## amorphous SiBCN network in which 8% of the atoms are hydrogen (simulation cell Si28B24N54C8H10), reaction B-N + H2O → B-OH + H-N of one molecule with one B-N bond, single site chosen for low TS energy: bond length 1.46 Å, attacked B bound to 2 N and 1 C, leaving N bound to 1 B and 2 Si at 109° and 114° to the reacting bond
rev-vdW-DF2 on r2SCAN+rVV10 geometries results
remark: barely checked against measurements; the glass is a bond-switching model; this glass's gap and easiest reactions may be those of defects; probably about 0.2 eV too low, to judge by coupled cluster on molecules; the attacked bond doesn't fully break
ETS (vs. free gas + empty glass): 0.06 eV
Ea (from the molecule's lowest state next to the bond): 0.77 eV

## interstitial fluorine at the Σ3 (111)[1-10] symmetric tilt grain boundary in NiAl with the CsCl structure, 3.52 at/nm² of solute
r2SCAN results
remark: the solute changed the boundary's structure
smallest distance between an fluorine atom and any aluminum atom: 1.86 Å
smallest distance between an fluorine atom and any nickel atom: 2.08 Å
Bader partial charge on the F solute: -1.01 e
Δδn (normal expansion, relative to clean GB): 0.27 Å

## rearranged form of amorphous Si3N4 with NH2 and NH, one impact of a neutral 25 eV Ar atom, incident along the normal, on a line that passes 1.32 Å from N 3.1 Å below the top and 1.86 Å from N 2.8 Å below the top, slab at 0 K
r2SCAN molecular dynamics results
remark: not checked against measurements; one trajectory, not a mean; a learned potential made the glass
kinetic energy of the scattered Ar: 3.48 eV
Ar energy retention on reflection: 13.9 %
angle of emergence of the backscattered Ar from the normal: 33 deg
angle through which the reflected Ar projectile is deflected from its original direction: 147 deg

## zinc-blende GaAs [F-43m], Sr on Ga's site, in the growth that favours it most, with chemical potentials relative to the elements of -2.41 eV for Sr and -0.72 eV for Ga
r2SCAN with HSE06 band edges results
remark: not converged with the cell's size; not checked against measurements
E_f(q = +1, EF = E_VBM): 2.95 eV
E_f(q = -1, EF = E_VBM): 3.46 eV
defect formation enthalpy with the Fermi energy at midgap: 2.79 eV

## diamond-cubic germanium [Fd-3m], carbon substitutional adjacent to an interstitial oxygen atom (C_Ge–O_i), at the experimental lattice parameters, charge state 0
r2SCAN results
net Bader charge of one germanium atom located 3.5 Å from the center of the defect, for the lower-valued of 2 kinds of site there: -0.03 e
Bader charge on a single Ge atom at 3.5 Å from the defect centre, the higher of 2 distinct values there: 0.03 e
Ge Bader charge (mean of 2 atoms, 3.9 Å from defect centre): 0.00 e
Ge Bader charge (mean of 2 atoms, 4.6 Å from defect centre): -0.02 e
QTAIM charge of a single Ge atom 5.1 Å away from the defect centre: -0.03 e
Ge Bader charge (mean of 2 atoms, 6.1 Å from defect centre): -0.01 e

## gaseous MoMeF3, name: trifluoro(methyl)molybdenum
ωB97M-V//ωB97X-D3(BJ) results
Mo 4d character of the orbital vacated on vertical ionization: 75 %
F 2p character of the orbital vacated on vertical ionization: 17 %
root-mean-square orbital radius r_rms of the electron removed by vertical ionization: 1.3 Å

## Al vacancy in the (311) surface of fcc Al, ideal, unreconstructed surface
r2SCAN results
remark: not checked against measurements
E_form vs. bulk: 0.19 eV

## an isolated pair of neutral Cu and Pd atoms, lowest electronic state found, relative to the separate atoms
scalar-relativistic CCSD(T) results
remark: not checked against measurements
interaction energy ΔE_int at 1.6 Å: 6.811 eV
interaction energy ΔE_int at 2 Å: -0.526 eV
interaction energy ΔE_int at 2.2 Å: -1.123 eV

## gaseous Ni(CO)2(SMe2)⁺, doublet, cation of: dicarbonyl(dimethyl sulfide)nickel
ωB97X-D3(BJ) results
ZPE correction: 2.540 eV

## interstitial H in amorphous In-Ga-Zn oxide (In:Ga:Zn = 2:1:1), mean over sites
r2SCAN + transition-state theory results
remark: a learned potential made the glass; not checked against measurements; in r2SCAN it would probably ionise first at some sites
log10(k/s⁻¹) of the lowest-barrier metal-to-metal H hop at 100 °C, q = -1: 2.7
log10(k/s⁻¹) of the lowest-barrier metal-to-metal H hop at 250 °C, q = -1: 5.7
log10(k/s⁻¹) of the lowest-barrier metal-to-metal H hop at 400 °C, q = -1: 7.4

## magnesia [Fm-3m], beryllium on the magnesium site (Be_Mg), 1 x 10^20 uncharged defects per cm³, beryllium relaxed away from the ideal site
r2SCAN + T-matrix and Boltzmann transport results
remark: this method missed its lab check
mean phonon-defect scattering rate at 2 THz (force-constant perturbation only): 0.48 ns⁻¹
mean phonon-defect scattering rate at 3 THz (force-constant perturbation only): 3.0 ns⁻¹
mean phonon-defect scattering rate at 4 THz (force-constant perturbation only): 17 ns⁻¹
mean phonon-defect scattering rate at 6 THz (force-constant perturbation only): 160 ns⁻¹
mean phonon-defect scattering rate at 8 THz (force-constant perturbation only): 86 ns⁻¹
mean phonon-defect scattering rate at 12 THz (force-constant perturbation only): 120 ns⁻¹

## a-In-Zn-O (cation ratio In:Zn = 1:3), In atom (bonded to 5 O at 2.09 to 2.15 Å), non-defective cell, melt-quench realization 4
LAK on r2SCAN geometries results
remark: such values missed their lab check, which had only other elements; a learned potential made the glass
QCC C_Q for In-115: 129 MHz

## EtCOOH adsorbed on diamond(100)-(2×1), with one H on each dimer atom, intact molecule, surface coverage 0.99 nm^-2
RPBE-D3//r2SCAN+rVV10 results
remark: not checked against measurements
adsorption energy, defined as E(adsorbate/surface) − E(surface) − E(free adsorbate): -0.34 eV

## O-vacancy defect near the interface of an amorphous Al2O3 film on amorphous In3GaZn2O8, 5.2 Å into the amorphous Al2O3 from interface 1, total charge +1, reaction: H in the O vacancy → the vacancy + H on a nearby anion
r2SCAN + harmonic transition-state theory results
remark: one path at one site in one model; only H's modes are counted; no tunnelling; not checked against measurements
KIE (kH/kD) of the forward reaction at 125 °C: 1.5
KIE (kH/kD) of the forward reaction at 400 °C: 1.4
reverse H/D kinetic isotope effect at 125 °C: 3.7
reverse H/D kinetic isotope effect at 400 °C: 2.3

## H2(a) → 2 H(a), NiSi(111), Ni/Si termination
optB88-vdW//rev-vdW-DF2 results
remark: the same calculation in rev-vdW-DF2 missed its lab check
transition-state energy relative to the adsorbed reactant: 0.25 eV
ETS relative to the gas-phase reactant: 0.17 eV

## the gas-phase dissociative ionization e⁻ + AsH2(iPr) → AsH(iPr)⁺ (rearranged) + H + 2 e⁻
B2GP-PLYP-D3(BJ)//ωB97X-D3(BJ) results
remark: not checked against measurements
thermochemical threshold Eth(0 K): 10.79 eV

## Ce-doped polar orthorhombic (Pca2_1) HfO2 with Ce on 12.5% of cation sites, the dopants filling adjacent cation planes normal to the polar phase's c axis in turn, Hf28Ce4O64 supercell, zero stress
r2SCAN+rVV10 results
εr^S (static, mean): 23.7
static k value along the long a-axis at fixed strain: 21.0
static dielectric tensor component ε22 at constant strain: 24.9
polar-axis (c) static dielectric constant, strain-clamped: 25.2

## TiBr3* → TiBr2* + Br* step on the Al-terminated γ-TiAl(110) slab
optB88-vdW//rev-vdW-DF2 results
remark: this method puts whole depositions too far uphill
ΔE of reaction with adsorbates at infinite separation: 0.25 eV

## zinc-blende carborundum, interstitial nickel atom (Ni_i), neutral charge state, defect density 1×10²⁰ cm⁻³
HSE06 (partly with r2SCAN force constants) + T-matrix and Boltzmann transport results
remark: the same calculation in r2SCAN missed its lab check; may not be converged in the phonon mesh
phonon thermal conductivity at room temperature with mean free paths limited to 20 nm by boundary scattering: 32.5 W/(m·K)
phonon thermal conductivity at room temperature with mean free paths limited to 100 nm by boundary scattering: 75.3 W/(m·K)
phonon thermal conductivity at room temperature with mean free paths limited to 1000 nm by boundary scattering: 126 W/(m·K)

## aqueous-phase hydrolysis of the Si-O linkage by H3O⁺ in the SiF3-OSi(OH)F2 cluster representing SiO2, 3 additional explicit water molecules, 1 M etchant, associative mechanism
ωB97M-V/C-PCM//B3LYP-D4 results
remark: this method missed its lab check; the change with temperature is unreliable; probably too high, as the hydronium must stay beside the bond
base-10 logarithm of the per-bond Eyring rate in s⁻¹ at 80 °C and an etchant concentration of 1 mol L⁻¹: -3.6
base-10 logarithm of the per-bond Eyring rate in s⁻¹ at 160 °C and an etchant concentration of 1 mol L⁻¹: -2.5

## the gas-phase dissociation SiH(OMe)⁺ → Si(OMe) + H⁺
ωB97M-V//ωB97X-D3(BJ) results
remark: not checked against measurements
fragmentation energy at 0 K: 8.24 eV

## the reaction C2H5* → CH3* + CH2* on Si-terminated hexagonal MoSi2(10-11)
harmonic transition-state theory on RPBE//rev-vdW-DF2 results
log10 of the forward rate coefficient in s⁻¹ at 200 °C: -8.7
log10 of the forward rate coefficient in s⁻¹ at 300 °C: -4.9
log10 of the forward rate coefficient in s⁻¹ at 400 °C: -2.2
log₁₀(k_−1/s⁻¹), reverse step, per site with θ = 1 for each reacting adsorbate, T = 300 °C: -7.0

## a-SiO2 with 4.1 OH/nm², reaction O-H* + O-AlMeCl* → (O)2AlCl* + CH4 (later ligand exchange; following O-H* + AlMe2Cl → O-AlMeCl* + CH4; the grafted Al is bonded to one O and one OH of the surface), lateral cell area of 1.45 nm²
HSE06-D3(BJ)//r2SCAN+rVV10 results
remark: r2SCAN+rVV10 missed its lab check on barriers; one patch of a glass that a learned potential made
ΔE‡: 1.37 eV
activation energy of the reverse reaction starting from the adsorbed products: 1.51 eV

## single Pb atom on freestanding pristine monolayer 1H-TaS2
r2SCAN+rVV10 on rev-vdW-DF2 geometries results
remark: this method missed its lab check; noisy, as this method makes the sheet falsely magnetic
adsorption energy at the most stable site, relative to the isolated atom (positive = bound): 3.41 eV
saddle-point energy for permeation relative to the free atom: 3.28 eV